At the AM05 level, Pb$_2$SSe$_2$Zn [Imm2] shows an effective mass of electrons of 0.20 mₑ. According to MS-PBEl, OY$_2$ [Fddd] has a DOS near E$_F$ (about ±0.4 eV) of 0.632 states/eV per atom. According to LDA, chalcopyrite magnesium silicon arsenide has a formation energy per atom of -0.30 eV atom⁻¹. At the LDA level, Cd$_3$Te$_4$Zn [R3m] (remark: doubtful: it includes the strain energy of another functional's geometry) shows a formation energy per atom of -0.34 eV atom⁻¹.